First-principles data

Crystal	Case	Theory	Remark	Result
reaction NH2* + O* → NH* + OH* on the Al/Ni-terminated NiAl(110) surface	-	harmonic transition-state theory on rev-vdW-DF2	this method missed its lab check on barriers	common logarithm of the rate constant of the back reaction in s⁻¹ per site, at 300 °C and unit coverages 6.0
reaction Al(C2H5)2* + TiCpCl3* → Al(C2H5)2Cl* + TiCpCl2* on Al-terminated γ-TiAl(110)	-	harmonic transition-state theory on rev-vdW-DF2	this method missed its lab check on barriers; the program warned about an electronic state; only an estimate, as no saddle converged; a reactant or product has no intact minimum	common logarithm of the rate constant of the back reaction in s⁻¹ per site, at 300 °C and unit coverages -0.6
reaction Mo((CH3)3CN)2(N(CH3)2)* → Mo((CH3)3CN)2* + N(CH3)2* on Mo(110)	-	harmonic transition-state theory on RPBE//rev-vdW-DF2	a ligand is bound by another atom than usual	common logarithm of the rate constant of the back reaction in s⁻¹ per site, at 300 °C and unit coverages 1.3
reaction Si2H6* → 2 SiH3* on Si-terminated C54-TiSi2(111) precovered with 4.4 CH3CH(CH3)O per nm²	in-plane cell area 1.36 nm²	harmonic transition-state theory on optB88-vdW//rev-vdW-DF2	the same calculation in rev-vdW-DF2 missed its lab check on clean surfaces' barriers; the surface itself rearranges; an adsorbed state may be short-lived; the layer has a lower arrangement that the search missed; counts from the reactant's rearranged layer; the top may be too high, as its layer is in a higher form than the reactant's; the search may have missed a lower arrangement of the layer; only an estimate, as no saddle converged	common logarithm of the rate constant of the back reaction in s⁻¹ per site, at 300 °C and unit coverages 7.0
splitting of chemisorbed SiHI3 into adsorbed SiI3 and a hydrogen adatom on Si-terminated WSi2(112) with the tetragonal structure	-	harmonic transition-state theory on rev-vdW-DF2	this method missed its lab check on barriers; further bonds break past the saddle	common logarithm of the rate constant of the back reaction in s⁻¹ per site, at 300 °C and unit coverages -0.4; log10 of the reactive sticking coefficient at 300 °C 0.0
cyclo[CH(SiI2)CHCHCHCH]* → cyclo[CH(SiI)CHCHCHCH]* + I* on Co/Si-terminated CoSi(100)	-	harmonic transition-state theory on RPBE//rev-vdW-DF2	-	common logarithm of the rate constant of the back reaction in s⁻¹ per site, at 300 °C and unit coverages 8.3
SiCl3N(CH3)2* → N(CH3)2* + SiCl3* reaction on silicon-terminated PtSi(011) (axes b < a < c)	-	harmonic transition-state theory on RPBE//rev-vdW-DF2	-	common logarithm of the rate constant of the back reaction in s⁻¹ per site, at 300 °C and unit coverages -9.0; log10 of the reactive sticking coefficient at 300 °C -17.8
Mo(NH3)Cl5* → MoCl5* + NH3* on the Mo/N-terminated β-Mo2N(001) surface	-	harmonic transition-state theory on rev-vdW-DF2	this method missed its lab check on barriers; the program warned about an electronic state; only an estimate, as no saddle converged	common logarithm of the rate constant of the back reaction in s⁻¹ per site, at 300 °C and unit coverages -8.0
CCCC(a) → CCC(a) + C(a), NbSi2(10-12), Si termination	-	harmonic transition-state theory on r2SCAN+rVV10//rev-vdW-DF2	the same calculation in rev-vdW-DF2 missed its lab check on barriers; the surface itself rearranges; a lower minimum than the products' lies just after the saddle	common logarithm of the rate constant of the back reaction in s⁻¹ per site, at 300 °C and unit coverages 3.0
reaction AlCpCl* → Al(Cp)* + Cl* on Al-terminated RuAl(100)	-	harmonic transition-state theory on RPBE//rev-vdW-DF2	a lower minimum than the products' lies just after the saddle	common logarithm of the rate constant of the back reaction in s⁻¹ per site, at 300 °C and unit coverages 8.9
cleavage of hydrogen from surface-bound Ti(CH3), with Ti(CH2) and H both staying adsorbed, on Al3Ti(110) terminated by aluminum	-	harmonic transition-state theory on RPBE//rev-vdW-DF2	the program warned about an electronic state; the barrier may be too low, as DFT didn't follow the whole path	common logarithm of the rate constant of the back reaction in s⁻¹ per site, at 300 °C and unit coverages 8.9
reaction Ti(Cp)* + H* → Ti* + CpH* on N/Ti-terminated TiN(100)	-	harmonic transition-state theory on optB88-vdW//rev-vdW-DF2	the same calculation in rev-vdW-DF2 missed its lab check on barriers	common logarithm of the rate constant of the back reaction in s⁻¹ per site, at 300 °C and unit coverages 12.0
the reaction IrH(PF3)4* → IrH(PF3)3* + PF3* on Si-terminated IrSi(011) (axes b < a < c)	-	harmonic transition-state theory on RPBE//rev-vdW-DF2	no saddle, as the path falls straight to the products	common logarithm of the rate constant of the back reaction in s⁻¹ per site, at 300 °C and unit coverages -9.3; log10 of the reactive sticking coefficient at 300 °C -18.6
cleavage of iodine from surface-bound SiBrI3, with SiBrI2 and I both staying adsorbed, on TaSi2(10-12) terminated by silicon	-	harmonic transition-state theory on r2SCAN+rVV10//rev-vdW-DF2	the same calculation in rev-vdW-DF2 missed its lab check on barriers; the surface itself rearranges	common logarithm of the rate constant of the back reaction in s⁻¹ per site, at 300 °C and unit coverages -4.3
reaction Ru(PhEt)(chd)* + O* → Ru(cyclo[CH2CHCHCHCHCH])(PhEt)* + OH* on Ru(10-15)	PhEt: ethylbenzene, chd: 1,3-cyclohexadiene	harmonic transition-state theory on rev-vdW-DF2	this method missed its lab check on barriers; the barrier may be far too high, as the path may not begin at the reactant's lowest pose	common logarithm of the rate constant of the back reaction in s⁻¹ per site, at 300 °C and unit coverages 0.1
AlHI(a) → AlI(a) + H(a) on RhAl(110)-Al/Rh	-	harmonic transition-state theory on rev-vdW-DF2	this method missed its lab check on barriers	common logarithm of the rate constant of the back reaction in s⁻¹ per site, at 300 °C and unit coverages 11.9
Cu(CH3N(CH3)CH2C(CH3)O)* → Cu* + CH3N(CH3)CH2C(CH3)O* on θ-CuAl2(001) (Al termination)	-	harmonic transition-state theory on rev-vdW-DF2	this method missed its lab check on barriers; the surface itself rearranges; the saddle has no imaginary mode on a rigid slab	common logarithm of the rate constant of the back reaction in s⁻¹ per site, at 300 °C and unit coverages 6.9
decomposition of adsorbed SiCl3OC(CH3)(CHC(CH3)(O)) to adsorbed acetylacetonate and adsorbed SiCl3 on the silicon-terminated (011) face of RhSi in the MnP structure (indexed with b < a < c)	acac: acetylacetonate	harmonic transition-state theory on rev-vdW-DF2	this method missed its lab check on barriers	common logarithm of the rate constant of the back reaction in s⁻¹ per site, at 300 °C and unit coverages -3.5; log10 of the reactive sticking coefficient at 300 °C -1.6
reaction ring-C6* → chain-C6* on Ru/Si-terminated CsCl-type RuSi(110)	chain-C6: a chain of bare carbon atoms, ring-C6: a ring of bare carbon atoms	harmonic transition-state theory on r2SCAN+rVV10//rev-vdW-DF2	the same calculation in rev-vdW-DF2 missed its lab check on barriers	300 °C reverse rate constant, log10(k/s⁻¹) -0.3
splitting of chemisorbed SiClI2 into adsorbed SiI2 and a chlorine adatom on Si-terminated MoSi2(112) with the tetragonal structure	-	harmonic transition-state theory on optB88-vdW//rev-vdW-DF2	the same calculation in rev-vdW-DF2 missed its lab check on barriers; a pose with a barely broken bond is lower; the saddle is mainly another motion than the bond's breaking	common logarithm of the rate constant of the back reaction in s⁻¹ per site, at 300 °C and unit coverages 6.4
SiIN(C(CH3)(NCH(CH3)2))(CH(CH3)2)* → iPr-amd* + SiI* on the Ni-terminated δ-Ni2Si(100) surface (axes b < a < c)	iPr-amd: N,N'-diisopropylacetamidinate	harmonic transition-state theory on r2SCAN+rVV10//rev-vdW-DF2	the same calculation in rev-vdW-DF2 missed its lab check on barriers; a bond is so stretched that an adsorbate may be little more than its pieces; the surface itself rearranges; the barrier may be too low, as DFT didn't follow the whole path	common logarithm of the rate constant of the back reaction in s⁻¹ per site, at 300 °C and unit coverages 4.6
the reaction Al(CH3)* + H* → Al* + CH4* on Al-terminated Al3Ta(110)	-	harmonic transition-state theory on rev-vdW-DF2	this method missed its lab check on barriers	common logarithm of the rate constant of the back reaction in s⁻¹ per site, at 300 °C and unit coverages -5.4
reaction Ir(EtCp)(chd)* → Ir(chd)* + (EtCp)* on Ir(111)	chd: 1,3-cyclohexadiene	harmonic transition-state theory on RPBE//rev-vdW-DF2	DFT didn't follow the whole path; the saddle is mainly another motion than the bond's breaking	common logarithm of the rate constant of the back reaction in s⁻¹ per site, at 300 °C and unit coverages -15.2; log10 of the reactive sticking coefficient at 300 °C -19.2
AlH2* dissociation to AlH* + H* at the (111) surface of rhodium	-	harmonic transition-state theory on rev-vdW-DF2	this method missed its lab check on barriers	common logarithm of the rate constant of the back reaction in s⁻¹ per site, at 300 °C and unit coverages 12.7